DFT results

* tetragonal ZrPd4Zn5 (110) surface in P4/mmm, 8.7 Å thick film: HSE12s electronic density of states near the Fermi level (within about 0.2 eV) 0.435 states/eV per atom
* MnP-type IrSi in Pnma: vdW-DF-cx electronic density of states near the Fermi level (within about 0.2 eV) 0.442 states/eV per atom
* hexagonal MnCuGa in P-62m: DFT-PBEsol electronic density of states near the Fermi level (within about 0.2 eV) 0.555 states/eV per atom, spin polarization near E_F -37.80 %, Hill-averaged shear modulus G_H 70.03 GPa, modulus of elasticity (Hill average) 179.0 GPa, c11 238.3 GPa, c12 93.54 GPa
* tetragonal ZrIrPtZn (100) surface in I-4m2, 10.2 Å thick film: DFT-PBEsol electronic density of states near the Fermi level (within about 0.2 eV) 0.600 states/eV per atom
* monoclinic SrZnSn2 (010) surface in P2_1/m, 11.3 Å thick film: DFT-PBEsol electronic density of states near the Fermi level (within about 0.2 eV) 0.418 states/eV per atom
* rhombohedral Cu4Al3 (11-20) surface in R3m, 5.4 Å thick film: BLYP electronic density of states near the Fermi level (within about 0.2 eV) 0.413 states/eV per atom
* hexagonal IrAl2 in P-62m: DFT-HSE06 electronic density of states near the Fermi level (within about 0.2 eV) 0.184 states/eV per atom
* orthorhombic Zr2ZnAl (010) surface in Amm2, 6.7 Å thick film: BEEF-vdW electronic density of states near the Fermi level (within about 0.2 eV) 1.008 states/eV per atom
* rhombohedral Sc2SbTe in R3m: DFT-PBEsol electronic density of states near the Fermi level (within about 0.2 eV) 0.662 states/eV per atom, avg. Fermi velocity v_F 3.007 10⁵ m/s
* hexagonal Mg2NiSi (11-20) surface in P6_3/mmc, 10.2 Å thick film: DFT-PBEsol (remark: doubtful) electronic density of states near the Fermi level (within about 0.2 eV) 0.276 states/eV per atom
* hexagonal SrPd2In (10-10) surface in P6_3/mmc, 11.9 Å thick film: MS1 electronic density of states near the Fermi level (within about 0.2 eV) 0.454 states/eV per atom
* CaRh2Al2 in P4/nmm, (100) surface, 8.5 Å film: DFT-PBEsol (remark: doubtful) electronic density of states near the Fermi level (within about 0.2 eV) 0.454 states/eV per atom